Simulation summary

Ag diffusion along the (10-12)[1-210] symmetric tilt grain boundary in hcp Ru by r2SCAN (remark: this method missed its lab check) → segregation energy from its most stable site in bulk Ru (negative if bound) -0.63 eV